Calculated properties

At the DD-r2SCANH+SOC level, Hg2Be5S7 [I-4m2] shows a calculated minimum direct band gap of 2.232 eV.